formula & case & theory & result \\
\hline
H-covered Si(001)-2×1 with rebonded SB steps & reaction BH3(g) + H* → BH2* + H2(g) (exchange with a surface group; the two bonds swap partners) at a surface Si atom that is rebonded to a step, 4.73 nm² cell & r²SCAN+rVV10 & zero-point correction to the adsorption energy before reaction 0.12 eV \\
α-cristobalite SiO2(101) with 4.9 single silanols per nm² & etch step (*NH)3SiF + HCl(g) → (*NH)2SiClF + *NH2 (HCl breaking the Si-N back bond; NH in place of three of the site's O neighbours), 1.63 nm² cell & r²SCAN+rVV10 & zero-point correction to the adsorption energy before reaction 0.05 eV; zero-point correction to the reaction energy (from the separated reactants to the product) 0.15 eV \\
hydroxylated monoclinic HfO₂(1̄11) with 2.3 terminal and 2.3 bridging OH/nm² & reaction O-H* + Hf(MeCp)2Me(OMe) → O-Hf(MeCp)2(OMe)* + CH4 (first ligand exchange), lateral cell area of 1.31 nm² & r²SCAN+rVV10 & zero-point correction to the adsorption energy before reaction 0.05 eV \\
(2×1) phase of H-covered Si(001) & reaction SiCl4(g) + H* → SiCl3* + HCl(g) (exchange with a surface group; the two bonds swap partners) at a surface Ge atom next to Si, lateral cell area of 2.36 nm² & r²SCAN+rVV10 & zero-point correction to the adsorption energy before reaction 0.01 eV; zero-point correction to the reaction energy (from the separated reactants to the separated products) -0.04 eV \\